OH-terminated m-HfO2(-111) (terminal OH: 2.3 nm⁻², bridging OH: 2.3 nm⁻²), surface Hf atom (bonded to 6 O, and to N of the adsorbate; 1.8 Å below the adsorbate-free surface's top heavy atom; one of 2 alike) beside the adsorbed product of the step O-H* + Zr(NMe2)4 → O-Zr(NMe2)3* + HNMe2, θ = 0.76 nm⁻²
functional: PBEsol ΔSCF on r2SCAN+rVV10 geometries
remark: its lab check passed, but had no case like this; its calibration, in a metal, may not carry over; the product may have lower forms; less sure for a transition metal in a compound
Hf 4f7/2 XPS binding energy referred to the vacuum level of the surface before adsorption and calibrated to a single measured peak: 20.91 eV

dried amorphous SiO2 substrate with exposed, strained silicon sites and 1.4 × 10¹⁴ free OH groups per cm², Hf atom (in HfI4; bonded to 4 I, and to O of the surface) of reacted HfI4 (inserted into a surface Si-O bond), θ = 0.69 nm⁻²
functional: r2SCAN ΔSCF on r2SCAN+rVV10 geometries
remark: its lab check passed, but had no case like this; one small patch, and a learned potential made the glass; the surface is metastable, as it has a lower form; its calibration, in a metal, may not carry over; other products may be lower; less sure for a transition metal in a compound
Hf 4f7/2 XPS binding energy referred to the vacuum level of the surface before adsorption and calibrated to a single measured peak: 22.72 eV

β-Si3N4(0001) surface with 6.0 NH2 and 6.0 NH groups per nm², Hf atom (in ClH4HfN2; bonded to 2 N and Cl, and to 4 N of the surface) of the adsorbed product of the step N-HfCl2(NH2)* + NH3 → N-HfCl(NH2)2* + HCl (earlier: HfCl4 binds at N-H and loses Cl as HCl, then NH3 replaces the grafted group's Cl with NH2, releasing HCl), θ = 0.67 nm⁻²
functional: r2SCAN ΔSCF on r2SCAN+rVV10 geometries
remark: its lab check passed, but had no case like this; its calibration, in a metal, may not carry over; the product may have lower forms; less sure for a transition metal in a compound
Hf 4f7/2 XPS binding energy referred to the vacuum level of the surface before adsorption and calibrated to a single measured peak: 19.49 eV

pristine Ru(0001), Hf atom (in C13H17HfO; bonded to O and 10 C, and to 2 Ru of the surface) of reacted Hf(MeCp)2Me(OMe) (split into C13H17HfO (on Ru) and CH3 (on Ru)), θ = 0.63 nm⁻²
functional: r2SCAN ΔSCF on r2SCAN+rVV10 geometries
remark: its lab check passed, but had no case like this; its calibration, in a metal, may not carry over; other products may be lower; less sure for a transition metal in a compound
E_B(Hf 4f7/2) (E_F = 0, calibrated to one experimental line): 15.78 eV

pristine Mo(110), Hf atom (bonded to 3 N and 5 C) of intact adsorbed HfCp(NMe2)3, θ = 0.89 nm⁻²
functional: r2SCAN ΔSCF on r2SCAN+rVV10 geometries
remark: its lab check passed, but had no case like this; its calibration, in a metal, may not carry over; less sure for a transition metal in a compound
E_B(Hf 4f7/2) (E_F = 0, calibrated to one experimental line): 15.76 eV